Calculated properties

compound, symmetry, system, theory, remark, result
wurtzite GaN, P63mc, "Sb on N's site, charge +1, spin 1/2, about C1 symmetry, nucleus: Sb with 4 Ga at 2.40 to 2.48 Å, part of the defect and with the most spin", DD-PBE0 on HSE06 geometries, -, ¹²¹Sb nuclear quadrupole coupling constant -716 MHz; spin density integrated over the atom's Voronoi cell 0.381 electrons
"SiF3-OSiH3 + NH4⁺/F⁻ (aqueous Si–O cleavage, SiO2 cluster model)", -, associative route in 1 M pre-associated etchant with 3 extra explicit solvent waters, LC-ωPBE-D3(BJ)/SMD//B3LYP-D4, this method missed its lab check, "relative Gibbs energy of TS4 (Si-O bond breaking, 25 °C, separated reactants set to zero) 4.2 kJ/mol; G_rel of the product complex (25 °C, reference: infinitely separated reactants) -16.0 kJ/mol"
zincblende ZnS, "F-43m, no. 216", "Sn_Zn, net magnetization 0 μB (q = +2), 1 μB (q = +1)", HISS, such values missed their lab check, "Eem^vert (e⁻ capture, initial q = +2) 1.06 eV; vertical photoionisation energy for electron release from charge state +1 2.69 eV; vertical emission energy for recombination of a valence band hole with the defect in charge state +1 1.24 eV; vertical valence-band-to-defect transition energy, initial charge +2 2.86 eV"
gas-phase abstraction reaction of H atoms with SiCl4 to give SiCl3 and HCl, -, -, ωB97X-D3(BJ), -, "Δ‡S at 298 K and 1 bar (doublet PES, referenced to separated reactants) -77.5 J/(mol K); zero-point energy correction to the activation enthalpy from separated reactants (doublet pathway) 3.9 kJ/mol"
bare TiN(100) slab, -, "reaction Mo(PhEt)2 → C16H19Mo* + H* (by C-H scission, on the surface's metal atoms; Mo(PhEt)2 = bis(ethylbenzene)molybdenum) at a full inhibitor layer of bis(dimethylamino)dimethylsilane (bound by SiMe2(NMe2)2 → SiC4H12N* + C2H6N*; 1.1 per nm²), less one molecule per cell,, simulation cell cross-section 1.78 nm²", rev-vdW-DF2//r2SCAN+rVV10, not checked against measurements; a structure isn't fully relaxed, reaction energy from the separated reactants to the adsorbed products -2.07 eV
diamond cubic Si, -, "v_Si–In_Si pair, charge -2, spin 1/2, about C2h symmetry, nucleus: Si with 3 Si at 2.34 to 2.38 Å and 1 In at 2.81 Å, 3.76 Å from the atom with the most spin, mean of 2 alike", hybrid DFT (HSE06), "rough, as it's sensitive to the k-mesh; the isotropic part lacks core polarization", isotropic ²⁹Si hyperfine parameter A_iso 34.4 MHz; ²⁹Si anisotropic HFCC A_aniso (A∥ = A_iso + 2A_aniso) 1.05 MHz
the reaction Rh(cod)(Cp)* → Rh(cyclo[CCHCHCHCH])(cod)* + H* on Rh(111) precovered with 5.1 O per nm², -, "1.57 nm² cell, cod: 1,5-cyclooctadiene", RPBE//rev-vdW-DF2, "the barrier may be too high, as the path starts above the reactants' lowest state", "ETS(covered) − ETS(clean), both relative to the gas phase 0.25 eV"
CCCCC on the Al-terminated (110) surface of Al3Ti, -, -, r2SCAN+rVV10//rev-vdW-DF2, the same calculation in rev-vdW-DF2 missed its lab check, ΔE_form (ref. CH4(g) and H2(g)) 9.40 eV